Calculated properties

Within r²SCAN+rVV10, a full inhibitor layer of butanethiol (bound by BuSH + OH* → C4H9S* + H2O) on wz-CoO(0001) with 5.7 bridging OH nm⁻², as a model of the native oxide on cobalt (1.40 nm² periodic slab, molecular surface concentration 5.7 nm⁻²) is found to have a ⟨d(S–Co)⟩ for bonds to the surface of 2.33 angstrom, a mean charge of a molecule's largest adsorbed fragment from Bader analysis of -0.50 e and a change in surface dipole moment per simulation cell from the uninhibited surface (positive when its positive end faces outward) of 0.23 e Å.